r²SCAN run on Ni1 Y1 Zr2 [P4mm, No. 99] finished: average Bader volume of Y = 19.2 Å3, average Bader volume of Zr = 23.2 Å3, average Bader volume of Ni = 21.6 Å3
r²SCAN run on MgNbPt6 [P4/mmm] finished: mean atomic volume = 15.4 Å³/atom
r²SCAN+U run on Al5 Mn2 Na1 O12 [Pbam, No. 55] finished: total magnetic moment per atom = 0.00 Bohr magnetons per atom
r²SCAN run on Al5 Ba2 Ca3 In1 [P-6m2, No. 187] finished: average Bader volume of Ba = 30.9 Å3, average Bader volume of Ca = 16.6 Å3, average Bader volume of In = 57.3 Å3, average Bader volume of Al = 28.5 Å3